Calculated properties

amorphous phase of In-Ga-Zn-O with 2:1:2 cation stoichiometry, O atom (bonded to 1 In, 1 Ga and 2 Zn; to 1 Ga and 2 Zn without the defect; 3.94 Å from the defect) at interstitial H (charge -1; as H on metal; nearest metals Zn at 1.7 Å, Ga at 2.0 Å, Zn at 2.0 Å, Ga at 3.1 Å and Zn at 3.2 Å)
functional: DFT (r2SCAN)
remark: not checked against measurements; a learned potential made the glass; usually not the lowest form at this charge; without the cell's charged background, about 0.2 eV higher per unit of positive charge; with the core hole its sign may differ
initial-state O 1s binding-energy shift (relative to its element's mean in the defect-free film): -0.12 eV
initial-state O 1s binding-energy shift (relative to the same atom without the defect): -0.48 eV